Simulation summary

Compound, Symmetry, Method, Volume [Å³ per atom]
Al3InP2Sb2, C2, PET-OMAD-S (machine-learned potential), 25
NiCoHf2Ge4, Pm, DFT-HSE06, 15